Computed values

Crystal & Symmetry & Case & Theory & Remark & Result & observed \\
\hline
MgPbTi2O6 & I4mm & - & MACE-MPA-0 (machine-learned potential) & - & heat of formation -2.69 eV atom⁻¹ & - \\
Sc2InGaN4 & P21/m & -2.4% isotropic strain within the (001) plane & PBEsol & doubtful & energy relative to the unstrained structure 19.04 meV atom⁻¹ & - \\
Bi2FeAlO6 & I4/m & - & LDA & - & lattice parameter a 5.239 Å; lattice parameter c 7.605 Å; D_calc 9.496 g/cm³; average nearest-neighbour interatomic distance 1.993 Å & - \\
Sn5Ge11 & Pmm2 & +0.75% isotropic strain within the (010) plane & r²SCAN & - & density of states within about 0.4 eV of the Fermi energy 0.045 states/eV per atom & - \\
InGa2AlP4 & Amm2 & -1% isotropic strain within the (100) plane & PBEsol & - & energy relative to the unstrained structure 2.330 meV atom⁻¹; average of the two in-plane principal stresses (tension taken as positive) -1.674 GPa & - \\
Mg3PAs & Cmme & - & PBE & - & average volume per atom 22.9 Å³ per atom & - \\
double perovskite Cs2CuBiCl6 & - & pressure: 8 GPa & PBEsol & - & lattice parameter a 9.850 Å; D_calc 5.220 g/cm³; average nearest-neighbour interatomic distance 2.580 Å; shortest center-to-vertex distance in the Cl coordination polyhedron 2.318 Å; largest Cl–ligand distance in the first coordination shell 2.607 Å; relative volume change -14.16 % & - \\
GaS & - & two-dimensional (2D) nanosheet & PBE+D3(BJ) & - & CBM depth below vacuum 3.69 eV & - \\
MnNi4 & I4/mmm & - & LAK & - & density of states within about 0.2 eV of the Fermi energy 0.752 states/eV per atom; spin polarization near the Fermi level -63.57 %; maximum local spin moment 3.684 Bohr magnetons & Ni0.8Mn0.2 (alloy): ordered moment 0.98 μB (for Mn, 96 K, in 20 kOe field, neutron diffuse scattering) \\
Pb4SnTe5 & C2/m & +1% biaxial strain in the (100) plane & GFN1-xTB (tight binding) & - & energy relative to the unstrained structure 1.839 meV atom⁻¹; average of the two in-plane principal stresses (tension taken as positive) 0.986 GPa & - \\
LuMn2NiGa2 & P-62m & - & PBE & - & average volume per atom 15.9 Å³ per atom & - \\
Lu2GaAlO6 & Cm & - & MACE-MPA-0 (machine-learned potential) & - & B0 125 GPa & - \\